DFT results

| Compound | Space group | Theory | Calculated band-gap energy [eV] |
|---|---|---|---|
| orthorhombic Fe1 K2 S4 V1 | Fddd | HSE06 hybrid DFT | 2.01 |
| orthorhombic Rh1 Sb1 | Pnma | HSE06 hybrid DFT | 0.00 |
| orthorhombic La1 Si2 Y1 | Amm2 | r2SCAN meta-GGA | 0.00 |
| tetragonal Au2 Ta3 | I4/mmm | r2SCAN meta-GGA | 0.00 |
| SrHgF6 | R-3m | HSE06 hybrid DFT | 2.30 |
| monoclinic Ge2 Mg1 Rh2 | P2$_{1}$/m | HSE06 hybrid DFT | 0.00 |
| orthorhombic Cs2 K1 Sb2 Sc1 | Ibam | HSE06 hybrid DFT | 1.79 |
| monoclinic Co1 Cu1 La4 | P2$_{1}$/m | r2SCAN meta-GGA | 0.00 |